gas-phase dissociative ionization e⁻ + GaMe(NMe2) → Ga(NMe2)⁺ + CH3 + 2 e⁻; PBE0-D3(BJ)//ωB97X-D3(BJ) (remark: not checked against measurements); thermochemical threshold E<sub>th</sub>(0 K) 8.43 eV
SiF<sub>2</sub> on low-cristobalite SiO<sub>2</sub>(101) with OSiMe3 and OH densities of 2.4 and 2.4 per nm², respectively, undissociated, 0.61 molecules/nm²; ωB97M-V//r²SCAN+rVV10 (remark: not checked against measurements; distant slab atoms move, so it may depend on the cell's size; one of several forms of this termination; at best metastable, as a reacted form is lower in r2SCAN+rVV10); E<sub>slab</sub>+ads − E<sub>slab</sub> − E<sub>ads</sub>,free -0.64 eV
gas-phase reaction Cr(iPr-amd)3 → Cr(iPr-amd)2 + iPr-amd, iPr-amd: N,N'-diisopropylacetamidinato; a collision-limit estimate on PBE0-D3(BJ) (remark: not checked against measurements); upper bound on log10(k∞/s⁻¹) at 200 °C -7.3; upper bound on log10(k∞/s⁻¹) at 300 °C -2.1; upper bound on log10(k∞/s⁻¹) at 400 °C 1.5
atomic molybdenum on the Mo(321) surface precovered with chlorine at 7.2 atoms/nm², cell cross-section 1.11 nm^2; rev-vdW-DF2 (remark: this method missed its lab check on clean surfaces); E<sub>f</sub> vs. bulk Mo 0.54 eV; ΔΔE_ads vs. clean surface (positive = weaker binding) 0.01 eV
H-terminated Si(110) except at the reaction site, reaction SiHCl3(g) → SiHCl2* + Cl* (dissociative adsorption; SiHCl2 goes to the Ge atom and Cl to the Si atom) at two bonded surface atoms (bare Si and bare Ge), periodic surface cell, 1.25 nm²; r²SCAN+rVV10 (remark: this method missed its lab check on barriers); activation energy with respect to the adsorbed reactant 0.27 eV; relative energy of the transition state (zero = separated reactants) -0.09 eV; reverse barrier 2.02 eV; E<sub>a</sub>,overall (largest energy increase from any state to a later one) 0.27 eV
CH<sub>2</sub>C(O)CHC(C)O(ads) on Ru(10-11); r²SCAN+rVV10//rev-vdW-DF2 (remark: the same calculation in rev-vdW-DF2 missed its lab check); formation energy referenced to gas-phase CH<sub>4</sub>, H<sub>2</sub>O and H<sub>2</sub> 4.73 eV
H<sub>3</sub>O⁺-mediated Ga–P bond hydrolysis in Ga(OH)<sub>2</sub>(H<sub>2</sub>O)–PH<sub>2</sub> (GaP cluster model) in aqueous solution, reactants plus 2 explicit H2O, etchant conc. 1 M, hydrolysis route; PBE0-D3(BJ)/SMD//B3LYP-D4 (remark: this method missed its lab check; the change with temperature is unreliable; the metal has fewer neighbors than in many solids, so may react far more easily than its film; the metal may hold too few waters; ωB97M-V's barriers on metals are below measured ones); log₁₀(k<sub>TST</sub>/s⁻¹) per bond (80 °C, [etchant] = 1 M) 4.0; log₁₀(k<sub>TST</sub>/s⁻¹) per bond (160 °C, [etchant] = 1 M) 5.6
trisilylamine adsorbed on fluorinated α-Al2O3(0001), with 15.3 bridging F per nm², undissociated, 0.73 molecules/nm²; HSE06-D3//r²SCAN+rVV10 (remark: not checked against measurements); E<sub>slab</sub>+ads − E<sub>slab</sub> − E<sub>ads</sub>,free -0.58 eV